Computed values

compound & symmetry & system & theory & remark & result \\
\hline
zinc-blende GaAs & F-43m & interstitial As, in its lowest form at each charge & r2SCAN & - & Ω$_{rel}$ for q = +1 with E$_{F}$ at the valence-band maximum 31.3 Å3; relaxation volume (charge state +1, electron reservoir at the CBM) 49.0 Å3; minimum dE_f/dε over defect orientations for biaxial tensile strain in the (001) plane, q = +1, E$_{F}$ at the VBM -231 meV/%; biaxial strain coefficient of the defect formation energy ((001) plane, tensile positive), highest value over all orientations, charge state +1, Fermi energy at the valence-band edge -23 meV/%; strain sensitivity of the defect formation energy under [110] uniaxial tensile stress, signed minimum over orientations (q = +1, Fermi level at VBM) -121 meV/%; formation energy change per unit tensile strain under [110] uniaxial stress, highest value over orientations, q = +1, E$_{F}$ at the valence band maximum -6 meV/% \\
the reaction SiF* + H* → HF* + Si* on Si-terminated hexagonal MoSi2(10-11) & - & - & optB88-vdW//rev-vdW-DF2 & the same calculation in rev-vdW-DF2 missed its lab check & barrier height from the separately adsorbed reactants 2.00 eV \\
L10 CdPd & - & - & r2SCAN & not checked against measurements & open Fermi surface sheets as a percentage of total Fermi surface area 100 % \\
amorphous Al$_{2}$O$_{3}$ surface at a coverage of 7.2 OH per nm² & - & Ti atom (bonded to 4 Cl, and to 2 O of the surface) of intact adsorbed TiCl4, surface concentration Γ = 0.90 nm⁻² & HSE06 ΔSCF on r2SCAN+rVV10 geometries & not checked against measurements; one small patch, and a learned potential made the glass; the surface is metastable, as it has a lower form; less sure, as electrons probably drifted into a level that the hole pulls down; less sure for a transition metal in a compound & Ti 2p3/2 binding energy shift relative to Ti bonded to 4 Cl in gas-phase TiCl$_{4}$ -1.55 eV \\
gas-phase reaction SnMe(NMe2)3 + H2O → Sn(NMe2)3(OH) + CH4 & - & - & ωB97M(2)//PBE0-D3(BJ) & not checked against measurements; the barrier from the reactants' complex may be much higher & enthalpy of activation at 298 K (one step, relative to separated reactants) 133.6 kJ mol⁻¹ \\
Al–Y pair (neutral atoms, isolated) & - & lowest potential curve found, separated-atom asymptote set to zero & scalar-relativistic LDA & not checked against measurements & two-body interaction energy at 0.5 Å separation 1035.1 eV; two-body interaction energy at 0.6 Å separation 579.2 eV; two-body interaction energy at 0.7 Å separation 347.0 eV; two-body interaction energy at 0.8 Å separation 224.1 eV; two-body interaction energy at 0.9 Å separation 152.5 eV; two-body interaction energy at 1 Å separation 104.5 eV \\
a-Si$_{3}$N$_{4}$ with an areal density of 4.3 per nm² for NH$_{2}$ and 4.3 per nm² for NH & - & reaction N-H* + SiMe2(tBu)(NMe2) → N-SiMe2(tBu)* + HNMe2 (SiMe2(tBu)(NMe2) = (tert-butyl)(dimethylamino)dimethylsilane), slab cell with a surface area of 1.16 nm² & HSE06-D3(BJ)//r2SCAN+rVV10 & r2SCAN+rVV10 missed its lab check on barriers; its edge-sharing tetrahedra may be unusually reactive; one patch of a glass that a learned potential made; the slab has a lower form & activation energy from the adsorbed state 1.58 eV; TS energy relative to separated reactants 0.80 eV \\
amorphous multicomponent oxide with In, Ga and Zn cations in a mole ratio of 1:2:1 & - & O atom (neighbours Ga at 1.94 Å (which has 5 O), Ga at 1.97 Å (4 O), Zn at 2.09 Å (3 O), In at 2.20 Å (5 O); 2.48 Å from the defect) at an O vacancy (charge +1; the missing O was bonded to 1 Ga and 3 Zn; nearest metals Zn at 1.8 Å, Zn at 1.8 Å, Zn at 2.1 Å, Ga at 2.7 Å and In at 3.5 Å) & r2SCAN & a learned potential made the glass; it may ionize in a larger cell; this form is never the stable one in HSE06 & atomic s spin population ρ$_{s}$ in the PAW sphere 0.005 electrons; atomic p spin population (PAW sphere) 0.026 electrons \\